compound & symmetry & system & theory & result \\
\hline
CaCo$_2$PtO$_6$ & #12 & temperature: 300 & r2SCAN & free path beyond which half of the heat is carried at 300 K by the Boltzmann equation in r2SCAN 62.1 nm \\
HgTaS$_2$ & #57 & - & rev-vdW-DF2 & energy of formation -0.86 eV per atom \\
Fe$_2$PdCu & #139 & - & r2SCAN & spin polarisation of the current 52 %; lowest plasma frequency of any direction 6.75 eV; highest plasma frequency of any direction 7.03 eV; resistivity times mean free path 8.0 10⁻¹⁶ Ω m²; resistivity times mean free path, along the best axis 7.9 10⁻¹⁶ Ω m²; resistivity times mean free path, along the worst axis 8.0 10⁻¹⁶ Ω m² \\
PdSn & Pm-3m & - & PBE & net moment 0.00 μB per atom \\
lanthanum oxytelluride & #139 & - & r2SCAN & density-of-states mass of the electrons 4.04 mₑ; electron mass in the lightest direction 1.52 mₑ; electron mass in the heaviest direction 3.12 mₑ; electrons' distance to the next band at their edge 0.11 eV; density-of-states mass of the holes 3.34 mₑ; hole mass in the lightest direction 0.42 mₑ \\
LuOAt & C2/m & - & derived from perturbation theory for the dielectric response (r2SCAN) & birefringence within the layers 0.044 \\
LiIr2Be & P-6m2 & - & r2SCAN & volume 12.4 Å³ per atom \\
GeAsTe$_2$I & #156 & - & r2SCAN & electronic permittivity 25.71 \\